First-principles data

Crystal; Case; Theory; Remark; Initial-state In 1s binding-energy shift (relative to its element's mean in the defect-free film) [eV]; Initial-state In 1s binding-energy shift (relative to the same atom without the defect) [eV]
a-In-Zn-O (cation ratio In:Zn = 5:1); "In atom (bonded to 6 O; 2.57 Å from the defect) at interstitial H (charge -1; as a hydroxyl; nearest metals In at 2.5 Å, In at 2.6 Å, In at 2.6 Å, In at 2.8 Å and In at 2.9 Å)"; DFT (r2SCAN); "not checked against measurements; a learned potential made the glass; it may ionize in a larger cell; metals trap two of the electrons, and in HSE06 such forms are almost never as stable as charge +1; without the cell's charged background, about 0.2 eV higher per unit of positive charge; with the core hole its sign may differ"; 0.07; 0.43
amorphous In-Ga-Zn oxide (In:Ga:Zn = 3:1:1); "In atom (with a share of the trapped electrons; neighbours O at 2.11, 2.16, 2.20 and 2.21 Å; nearest metal In at 2.71 Å; 2.74 Å from the defect) at interstitial H (charge -1; as a hydroxyl; nearest metals Zn at 2.4 Å, Zn at 2.7 Å, In at 2.7 Å, In at 2.9 Å and In at 2.9 Å)"; DFT (r2SCAN); "not checked against measurements; a learned potential made the glass; metals trap two of the electrons, and in HSE06 such forms are almost never as stable as charge +1; includes a lasting rearrangement of the glass; without the cell's charged background, about 0.2 eV higher per unit of positive charge; with the core hole its sign may differ"; 0.41; 0.47
amorphous indium gallium zinc oxide with an atomic ratio of In:Ga:Zn = 2:1:2; "In atom (bonded to 4 O and 1 H; to 5 O without the defect; 1.89 Å from the defect) at an O vacancy holding two H (charge +2; as one H on metal and a hydroxyl; the missing O was bonded to 3 In and 1 Zn; nearest metals Zn at 1.9 Å, In at 2.1 Å, In at 2.2 Å, Ga at 3.7 Å and In at 3.8 Å)"; DFT (r2SCAN); "not checked against measurements; a learned potential made the glass; without the cell's charged background, about 0.2 eV higher per unit of positive charge; with the core hole its sign may differ"; 0.69; 0.46
amorphous indium gallium zinc oxide with an atomic ratio of In:Ga:Zn = 2:1:1; "In atom (bonded to 6 O; 3.56 Å from the defect) at an O vacancy (charge +2; the missing O was bonded to 3 In and 1 Ga; nearest metals In at 2.2 Å, In at 2.3 Å, Ga at 2.4 Å, In at 2.5 Å and In at 3.3 Å)"; DFT (r2SCAN); "not checked against measurements; a learned potential made the glass; without the cell's charged background, about 0.2 eV higher per unit of positive charge; with the core hole its sign may differ"; 0.41; 0.08
amorphous indium gallium zinc oxide with an atomic ratio of In:Ga:Zn = 2:3:1; "In atom (bonded to 6 O; 3.98 Å from the defect) at an O vacancy with one H 4.2 Å away (charge -1; as H on metal; the missing O was bonded to 2 In and 2 Ga; the metals nearest to the vacant site are In at 1.6 Å, Zn at 1.8 Å, Ga at 1.9 Å, Ga at 3.1 Å and Ga at 3.6 Å)"; DFT (r2SCAN); "not checked against measurements; a learned potential made the glass; it may ionize in a larger cell; metals trap two of the electrons, and in HSE06 such forms are almost never as stable as charge +1; without the cell's charged background, about 0.2 eV higher per unit of positive charge; with the core hole its sign may differ"; 0.12; 0.03
a-In-Ga-O (cation ratio In:Ga = 1:2); "In atom (bonded to 6 O; 3.59 Å from the defect) at an O vacancy holding one H (charge +1; as H on metal; the missing O was bonded to 1 In and 2 Ga; nearest metals Ga at 1.8 Å, Ga at 1.9 Å, In at 2.1 Å, Ga at 3.0 Å and Ga at 3.3 Å)"; DFT (r2SCAN); "not checked against measurements; a learned potential made the glass; without the cell's charged background, about 0.2 eV higher per unit of positive charge; with the core hole its sign may differ"; 0.15; -0.04
amorphous indium gallium zinc oxide with an atomic ratio of In:Ga:Zn = 1:3:6; "In atom (bonded to 5 O and 1 H; to 5 O without the defect; 1.91 Å from the defect) at an O vacancy holding two H (charge 0; as two H on metals; the missing O was bonded to 1 Ga and 3 Zn; nearest metals Ga at 1.6 Å, Zn at 2.1 Å, Zn at 2.2 Å, Zn at 2.7 Å and Zn at 3.4 Å)"; DFT (r2SCAN); "not checked against measurements; a learned potential made the glass; with the core hole its sign may differ"; -0.38; -0.34
a-In-Ga-O (cation ratio In:Ga = 1:1); "In atom (bonded to 6 O; to 7 O without the defect; 2.21 Å from the defect) at an O vacancy holding one H (charge -1; as H on metal; the missing O was bonded to 2 In and 2 Ga; nearest metals Ga at 1.9 Å, In at 2.1 Å, In at 2.2 Å, Ga at 2.3 Å and Ga at 3.6 Å)"; DFT (r2SCAN); "not checked against measurements; a learned potential made the glass; metals trap two of the electrons, and in HSE06 such forms are almost never as stable as charge +1; without the cell's charged background, about 0.2 eV higher per unit of positive charge; with the core hole its sign may differ"; 0.15; 0.36
amorphous In-Zn oxide (In:Zn = 2:1); "In atom (neighbours O at 2.06, 2.09, 2.11, 2.20, 2.35 and 2.35 Å; nearest metal In at 2.99 Å; 2.77 Å from the defect) at interstitial H (charge +1; as a hydroxyl; nearest metals Zn at 2.4 Å, In at 2.8 Å, In at 2.8 Å, In at 2.9 Å and In at 3.2 Å)"; DFT (r2SCAN); "not checked against measurements; a learned potential made the glass; without the cell's charged background, about 0.2 eV higher per unit of positive charge; with the core hole its sign may differ"; 0.08; 0.27
amorphous-phase InGaZnO4; "In atom (bonded to 5 O and 1 H; to 5 O without the defect; 2.17 Å from the defect) at interstitial H (charge -1; as H on metal; nearest metals In at 1.8 Å, In at 2.2 Å, Zn at 2.4 Å, Ga at 3.1 Å and Ga at 3.3 Å)"; DFT (r2SCAN); "not checked against measurements; a learned potential made the glass; usually not the lowest form at this charge; includes a lasting rearrangement of the glass; without the cell's charged background, about 0.2 eV higher per unit of positive charge; with the core hole its sign may differ"; -0.32; -0.09
a-In-Ga-O (cation ratio In:Ga = 3:1); "In atom (bonded to 6 O; 2.83 Å from the defect) at an O vacancy holding two H (charge +2; as one H on metal and a hydroxyl; the missing O was bonded to 4 In; nearest metals In at 2.2 Å, In at 2.2 Å, In at 2.2 Å, In at 2.7 Å and In at 3.8 Å)"; DFT (r2SCAN); "not checked against measurements; a learned potential made the glass; without the cell's charged background, about 0.2 eV higher per unit of positive charge; with the core hole its sign may differ"; 0.33; 0.40
amorphous In-Ga oxide (In:Ga = 2:1); "In atom (bonded to 5 O; to 7 O without the defect; 2.70 Å from the defect) at an O vacancy (charge +2; the missing O was bonded to 1 In and 2 Ga; nearest metals Ga at 2.6 Å, In at 2.7 Å, In at 2.9 Å, Ga at 2.9 Å and Ga at 3.5 Å)"; DFT (r2SCAN); "not checked against measurements; a learned potential made the glass; includes a lasting rearrangement of the glass; without the cell's charged background, about 0.2 eV higher per unit of positive charge; with the core hole its sign may differ"; -0.15; -0.19